r2SCAN+rVV10 gives C6H7O3F [P1] a Bader volume averaged over C sites of 6.9 Å³, a Bader volume averaged over H sites of 5.7 Å³, a Bader volume averaged over O sites of 13.0 Å³ and a Bader volume averaged over F sites of 14.4 Å³.